First-principles data

At the r2SCAN level, lead-doped Si<sub>3</sub>Ge (P-4m2) containing 3.8×10²⁰ cm⁻³ of substitutional Pb_Ge (3.12% of that sublattice) (ordered alloy, periodic array of neutral dopants, at the undoped r2SCAN lattice) (remark: not checked against measurements) shows a mean linear eigenstrain of the cell of 0.163 %, a lattice strain parallel to c on releasing the cell constraint of 0.169 %, a fractional change in lattice spacing normal to c if the supercell were relaxed of 0.160 %, a linear lattice strain per unit dopant concentration of 4.33 Å³ and a calculated lattice-strain contribution to the doping-induced band gap change of 0.010 eV.

At the r2SCAN+rVV10 level, an unsupported 7-cation-layer slab model of the (0001) surface of α-Al<sub>2</sub>O<sub>3</sub> (corundum, R-3c) (indexed on a 4.8 × 4.8 × 13.0 Å cell, 2×2 cell, bare, doped with 2 Ca for Al and 1 O vacancy per 78 Å² cell, dopants in the middle layers) (remark: not checked against measurements; includes a lasting rearrangement of the host) shows a dopant-induced mean bond-vector change of cation layer 1 (counted from each surface and averaged over both faces) of 0.07 angstrom, a dopant-induced mean bond-vector change of cation layer 2 (counted from each surface and averaged over both faces) of 0.08 angstrom, a dopant-induced mean bond-vector change of cation layer 3 (counted from each surface and averaged over both faces) of 0.24 angstrom and a dopant-induced mean bond-vector change of cation layer 4 (counted from each surface and averaged over both faces) of 0.34 angstrom.

According to HISS, the P–Ca complex (PN–CaGa) in Ga1 N1 (net spin 1 μB at charge 0 and 0 μB at charge -1) (remark: the pair isn't bound at some charges; such values missed their lab check) has a PL band width W(0 K) for electron capture by the 0 state of 0.39 eV and a PL band width W(0 K) for hole capture by the -1 state of 0.37 eV.

According to PBEsol ΔSCF on r2SCAN+rVV10 geometries, a Br atom (in Br3Si; bonded to Si, and to Ti of the surface; one of 2 alike) of reacted SiBr4 (split into Br3Si (on Ti) and Br (on Ti)) on bare TiN (100) substrate (coverage 0.86 per nm²) (remark: not checked against measurements; other products may be lower) has a BE(Br 3d5/2) + Φ(adsorbate-free surface) − BE(Br 3d5/2, Br bonded to Si in SiBr<sub>4</sub> gas) of -3.82 eV.

At the r2SCAN level, the Si–S complex (SiAl–SN) in Al1 N1 (charge +1, Cs symmetry, atom: the defect's Si, with 3 N and 1 S as neighbours) shows an ω<sub>E</sub> (stiffest axis, all other atoms clamped) of 553 cm^-1, an Einstein wavenumber along the intermediate principal axis (all other atoms fixed) of 536 cm^-1 and an Einstein wavenumber along the softest principal axis (all other atoms fixed) of 409 cm^-1.

At the PBE0-D3(BJ)/SMD//B3LYP-D4 level, Si–O bond cleavage in SiF<sub>3</sub>-OZr(OH)<sub>3</sub> (zirconium silicate cluster model) by OH⁻ in aqueous solution (3 further explicit waters, etchant at 1 mol/L, associative path) (remark: this method missed its lab check; the change with temperature is unreliable; the metal has fewer neighbors than in many solids, so may react far more easily than its film; the metal may hold too few waters; forms with a further bridge, which can be much lower, were left out) shows a log₁₀(k<sub>TST</sub>/s⁻¹) per bond (80 °C, [etchant] = 1 M) of 5.9.

At the r2SCAN+rVV10 level, Ru-for-Sc substitution at the Al<sub>3</sub>Sc(111)‖bilayer-graphene coincidence interface (substituting on the most open Sc site, one solute atom per 0.87 nm², matched at 3:16 surface cells, rotated by 30°, graphene strained by 1.8% and 1.8%) (remark: not checked against measurements; an idealized interface, with no sites tried inside the graphene) shows an energy change on moving the solute from a substitutional site in bulk Al<sub>3</sub>Sc to the segregation site of -1.18 eV.

At the HSE06-D3(BJ)//r2SCAN+rVV10 level, the reaction O-Ti(OEt)3* + H → O-Ti(OEt)2* + EtOH (ligand's removal by a hydrogen atom; following O-H* + Ti(OEt)4 → O-Ti(OEt)3* + EtOH; the grafted Ti is bonded to one O of the surface) on α-cristobalite SiO<sub>2</sub>(101) with a single-silanol density of 4.9 nm⁻² (1.63 nm² cell) (remark: not checked against measurements) shows an E(pre-reaction complex) − E(surface) − E(gas-phase reactant) of 0.01 eV, a net energy change from isolated reactants to isolated products of -0.50 eV, a ΔE<sub>rxn</sub> from separated reactants to products still adsorbed on the surface of -1.20 eV and an energy cost of releasing the product molecule from the surface into the gas phase of 0.70 eV.

At the HSE06 level, C_Si near the nitrided SiO<sub>2</sub>/4H-SiC(11-20) interface (0.9 Å into the 4H-SiC from interface 1, at a site bonded to 1 C + 2 N + 1 O) (remark: one site in one model; this method missed its lab check; includes rebonding) shows an optical charge-transition level from charge +1 to 0, relative to the 4H-SiC VBM of 1.80 eV, a Franck-Condon relaxation energy in charge state 0 after the vertical transition from +1 of 1.79 eV and a 1D configuration coordinate offset ΔQ, charge states +1/0 of 3.0 amu^½ Å.

At the HSE06 ΔSCF on r2SCAN+rVV10 geometries level, a surface Hf atom (bonded to 6 O; 0.8 Å below the adsorbate-free surface's top heavy atom) beside intact adsorbed SiMe3Cl on clean m-HfO<sub>2</sub>(001) (coverage 0.95 per nm²) (remark: its lab check passed, but had no case like this; the surface is metastable, as it has a lower form; at best metastable, as a reacted form is lower; a bond of the surface opens; less sure for a transition metal in a compound) shows a ΔBE(Hf 4f7/2) vs. the substrate peak of -0.21 eV.

According to HSE06, the O–Al complex (ON–AlB) in h-BN (space group P6<sub>3</sub>/mmc, no. 194) (at the measured lattice, charge 0, spin 1/2, about Cs symmetry, nucleus: N with 2 B at 1.40 to 1.42 Å and 1 Al at 1.78 Å, 3.66 Å from the atom with the most spin, mean of 2 alike) has a p contribution to the site's PAW-sphere spin magnetisation of 0.004 electrons.

At the rev-vdW-DF2 on r2SCAN+rVV10 geometries level, the reaction Se-Se + HCl → Se-Cl + H-Se of one molecule with one Se-Se bond in As<sub>2</sub>Se<sub>3</sub> in non-crystalline form (at one 2.35 Å bond picked for a low transition state and for a low product, with the attacked Se bonded to 1 Se and 1 As, and the leaving Se to 1 Se and 1 As at an angle of 92° to the bond) (remark: the same calculation in r2SCAN+rVV10 missed its lab check on reaction energies; a learned potential made the glass) shows a product-state energy with the free molecule plus empty glass as the zero of energy (negative = more stable) of 0.14 eV.

At the DD-PBE0 on HSE06 geometries level, W on In's site next to Zn on Ga's site in InGaZnO4 (space group P2/m) (Ga and Zn ordered in rows, charge 0, spin 1, on the In site with 6 O at a mean 2.19 Å, about Cs symmetry, nucleus: In with 6 O at 2.14 to 2.24 Å, 3.34 Å from the atom with the most spin, mean of 2 alike) (remark: sensitive to the k-mesh) shows an e²Qq/h of ¹¹⁵In of 154 MHz and a spin density integrated over the atom's Voronoi cell of 0.017 electrons.

At the RPBE//rev-vdW-DF2 level, the CH<sub>3</sub>C(O)CHC(CH<sub>2</sub>)O elimination step Rh(CH<sub>3</sub>C(O)CHC(CH<sub>2</sub>)O)(acac)2* ⟶ Rh(acac)2* + CH<sub>3</sub>C(O)CHC(CH<sub>2</sub>)O* on a Rh(100) slab (acac: acetylacetonate) (remark: close to its periodic image, so may depend on the cell's size; the barrier may be too low, as DFT didn't follow the whole path) shows an energy barrier for the surface reaction from the adsorbed initial state of 1.12 eV.

At the r2SCAN level, an In atom (bonded to 6 O; 3.65 Å from the defect) at an O vacancy holding two H (charge 0; as two H on metals; the missing O was bonded to 3 In; nearest metals In at 1.8 Å, In at 2.3 Å, In at 2.4 Å, In at 3.1 Å and In at 3.3 Å) in amorphous In-Zn oxide (In:Zn = 5:1) (remark: such values missed their lab check, which had only other elements; a learned potential made the glass) shows a ¹¹⁵In quadrupolar coupling constant C_Q of 196 MHz and a η (EFG) of 0.63.

At the harmonic transition-state theory on optB88-vdW//rev-vdW-DF2 level, the elementary step SiH<sub>3</sub>N(CH<sub>3</sub>)<sub>2</sub>* → N(CH<sub>3</sub>)<sub>2</sub>* + SiH<sub>3</sub>* on the Si-terminated tetragonal MoSi<sub>2</sub>(112) slab bearing 16.9 additional Si adatoms per nm² (1.24 nm² cell) (remark: the same calculation in rev-vdW-DF2 missed its lab check on clean surfaces' barriers; the layer has a lower arrangement that the search missed; the surface itself rearranges; the layer rearranges into a lower form than its reference; may be too fast, as any rise to the separated fragments isn't counted) shows a common logarithm of the reaction probability per molecule striking the surface from the gas at 300 °C of 0.0.